First-principles data

AuF2 (Pbca) / DFT (LDA) (remark: doubtful) / volume per atom 14 Å³ per atom
GaW4Se8 (F-43m) / SevenNet-l3i5 (machine-learned potential) / volume per atom 21 Å³ per atom
AsSb3Se3Te3 (R3m) / GW (G₀W₀@PBE) (remark: doubtful: the step to a band edge, which was taken from another method's bands, may not hold here) / calculated smallest direct gap 0.308 eV
Pb4C3Ge (P-43m) / DFT-r2SCAN / frequency of the lowest Γ-point optical mode (negative values denote imaginary frequencies) 58.22 cm^-1
Na2NiTiO4 (P2/m), +1.5% biaxial strain in the (100) plane, other dimensions held / DFT-PBE / avg. NN distance rNN 2.111 Å / minimum first-shell coordination distance d_min of Ti 1.969 Å / maximum first-shell bond length around titanium 2.047 Å
ZrHf3N4 (Pm-3m) / PET-OMat-S (machine-learned potential) / volume per atom 12 Å³ per atom
Sr2TiRuO6 (P4/mmm) / TPSS / average DOS within approximately ±0.2 eV of the Fermi level 0.379 states/eV per atom
wurtzite MgTe (P63mc) / DFT-PBEsol / frequency of the lowest Γ-point optical mode (negative values denote imaginary frequencies) 36.26 cm^-1
AlInScN3 (P3m1) / DFT (LDA) / calculated electronic band gap 1.6 eV
AlGaN2 (Cm) / GLLB-SC / directional harmonic mean hole mass ⟨1/mh*⟩⁻¹ 0.660 m0
MoCr3 (Cmmm), +3% uniaxial strain along [010], other dimensions held / DFT-PBEsol / avg. NN distance rNN 2.448 Å / minimum first-shell coordination distance d_min of Cr 2.401 Å / maximum first-shell bond length around chromium 3.034 Å
In2NSb (P4/mmm) / DFT-PBEsol / average DOS within approximately ±0.2 eV of the Fermi level 0.580 states/eV per atom / Fermi-surface average of vF 5.341 10⁵ m/s